{"compound": "AgCu2PS4", "space_group": "Pmn2_1", "system": "Mn_P center, 1 out of 4", "method": "HSE12s", "theoretical widest gap near the Fermi level [eV]": 1.840, "theoretical gap between filled and empty levels [eV]": 0.327, "net spin moment of the cell [μB]": 2, "largest spin moment on one atom [μB]": 4.061}
{"compound": "U2Co2Al(100) slab", "space_group": "P4/mbm", "system": "3.5 Å slab", "method": "GAM", "remark": "doubtful: it includes the strain energy of another functional's geometry", "surface energy [J/m2]": 2.2}
{"compound": "triclinic BiNbO4", "system": "Mo_Bi center (6-fold site), 1 out of 4", "method": "r2SCAN+D3(BJ)-ATM", "theoretical gap between filled and empty levels [eV]": 1.074}
{"compound": "BaLaSi2(100) slab", "space_group": "Cmcm", "system": "9.1 Å slab", "method": "DFT-PBEsol", "work function [eV]": 3.0}
{"compound": "Ti2InN MAX phase", "system": "Zr_Ti center, 1 out of 16", "method": "PET-OMat-S (machine-learned potential)", "substitution energy [eV]": 0.2}
{"compound": "MoMnGaC(11-20) slab", "space_group": "P-3m1", "system": "4.4 Å slab", "method": "DFT-PBEsol", "surface energy [J/m2]": 2.4}
{"compound": "AlB2-type MgB2", "space_group": "P6/mmm", "system": "Ru substituting for Mg, 1 in 18", "method": "DFT-r2SCAN", "substitution energy [eV]": -0.6}
{"compound": "ScFe6Ge4(0001) slab", "space_group": "R-3m", "system": "19.6 Å slab", "method": "DFT-PBEsol", "remark": "not the ground state", "theoretical band gap [eV]": 0.0}